* orthorhombic Cd$_6$Hg$_2$PS$_7$ in Amm2, closely spaced dopants: MACE-MPA-0 (machine-learned potential) interaction energy of the pair (negative for attraction) 0.242 eV
* V5Ir in Cmmm, (100) surface, 8.5 Å film: r2SCAN+rVV10 density of states within about 0.2 eV of the Fermi level 0.901 states/eV per atom
* monoclinic BaAgSbSe$_3$ in P2$_1$/m, (010) facet, thickness t = 6.3 Å: HISS+SOC electron affinity 3.6 eV
* Ca3Mg2Ag in C2/m, neutral Mg vacancy (next to 2 Ag, 8 Ca and 4 Mg), 36-atom cell, from the pure elements: r2SCAN+SOC (remark: doubtful: it includes the strain energy of another functional's geometry) formation energy 0.7 eV
* rhombohedral Cd$_2$Zn$_3$S$_3$Se$_2$ in R3m: r2SCAN theoretical band gap 1.2 eV
* orthorhombic Ba$_3$SnCl$_2$ in Immm, (100) facet, thickness t = 9.5 Å: LDA theoretical band gap 0.0 eV
* monoclinic LaGa$_3$Al$_4$O$_{12}$ in Cm: MACE-MPA-0+D3(BJ) (machine-learned potential) (remark: doubtful: the cell and its end members may not have kept one structure) energy of mixing from LaAlO3 and GaAlO3 in the P21/m structure 71.11 meV/atom
* AuSe6Br2 in P-1, neutral Se-on-Br antisite, 27-atom cell: LDA (remark: doubtful: the average over energy may be far from the value at the Fermi level itself, and can even change the other way) density of states within about 0.4 eV of the Fermi level 0.347 states/eV per atom
* hexagonal Cu$_3$In in P6$_3$/mmc, (0001) facet, thickness t = 10.7 Å: r2SCAN work function 4.7 eV
* monoclinic Sc$_6$As$_5$Se in C2/m, neutral scandium self-interstitial, supercell size: 36 atoms: PBEsol density of states within about 0.4 eV of the Fermi level 0.366 states/eV per atom
* tetragonal Sr$_4$BiTe$_2$Br in I4/mmm, neutral bromine-site vacancy, supercell size: 32 atoms: optB88-vdW (remark: doubtful: a missing or small moment may come from starting with too little spin, or none) net spin moment of the cell 0.000 μB, largest spin moment on one atom 0.000 μB
* tetragonal YGeS in I4/mmm, (100) facet, thickness t = 5.6 Å: HSE06 theoretical band gap 0.0 eV